Simulation summary

LaSi2 (11-20) surface in P6/mmm, no. 191 | r2SCAN+rVV10 | work function: 3.56 eV
Rh4CuCd5 (130) surface in P4/m, no. 83, slab: large | r2SCAN | H adsorption energy (r2SCAN): -0.74 eV | adsorption energy of CH3 calculated with the r²SCAN functional: 0.61 eV | E_ads(H) − E_ads(CH3) (r²SCAN): -1.35 eV
Nd2Ti3O9 (111) surface in Cm, no. 8 | r2SCAN | E_surf: 1.21 J/m^2
TlSe2 in I4/mcm, no. 140 | r2SCAN+rVV10 | K0: 33 GPa
SrLaCuS3 in Pnma, no. 62 | r2SCAN | E_form: -1.97 eV/atom
Lu8Si4O19(O2) in P1, no. 1 | r2SCAN | E_form: -3.47 eV/atom
ZnBe2O3 in Cmc2_1, no. 36 | r2SCAN+rVV10 | E_form: -2.55 eV/atom
Sc4As3Se in Cmmm, no. 65 | r2SCAN | density: 4.91 g cm⁻³ | ΔE vs. competing phases: 1 meV per atom | cohesive energy of the solid: 5.10 eV/atom | electronic DOS g(EF): 0.24 per eV per atom
Ca2Pd3O8 in R-3m, no. 166, He in an interstitial position | r2SCAN (remark: in a cell of 13 atoms) | interstitial helium binding energy: -0.48 eV | volume change on inserting one He atom: 2.8 Å³
In4AlAs5 in R3m, (11-26) surface | r2SCAN+rVV10 | E_surf: 0.92 J/m^2
Cu3Ge in P6_3/mmc, no. 194 | r2SCAN | E_form: 0.09 eV/atom
VO2F (010) surface in P2_12_12_1, no. 19 | r2SCAN+rVV10 | E_vac − E_VBM: 8.83 eV